compound	symmetry	case	theory	remark	result
MoO3-II	-	-	G0W0 from r2SCAN	-	calculated least direct gap by G0W0, before the exciton 4.61 eV
Ti5O3N4	C2/m	-	PBEsol	-	net magnetic moment 0.00 μB per atom
CuNiO2	I41/amd	-	HSEsol	-	formation energy -1.03 eV per atom
LaAu2Hg3	P6/mmm	-	r²SCAN	-	net magnetic moment 0.00 μB per atom
Sn4O3S	R3	-	r2SCAN+rVV10	-	volume 20.4 Å³ per atom
Si2Te3	P6122	-	r2SCAN's bands fitted to HSE06's (with spin-orbit coupling)	-	band gap of the bands used, in HSE06 with spin-orbit coupling 2.46 eV
B4As3P	I-42m	-	G0W0 from r2SCAN (with r2SCAN's spin-orbit coupling added)	-	calculated least direct gap by G0W0 with spin-orbit coupling 2.19 eV; calculated excess of the least direct gap over the band gap by G0W0 with spin-orbit coupling 0.20 eV
ZnPt3O4	P-43n	(310) surface	r²SCAN	perhaps lowered by a distortion	surface energy 0.87 J/m²